Computed values

Cd2HgZnSe4 in Cm, No. 8 ((001)-plane biaxial strain: +1.6%, cell clamped out of plane) was studied in B3PW91, where its calculated direct gap Eg,dir equals 1.272 eV.
ordered Bi2Te1.5S1.5 in Pmn21, No. 31 (sheared by +2.25% between the [010] and [100] axes) was studied in PET-OMAD-S+D3(BJ) (machine-learned potential) (remark: doubtful: it relaxed to a cell whose proportions differ from the given one's by over 8%; without LO-TO splitting), where its highest optical phonon frequency at Γ equals 255 cm-1.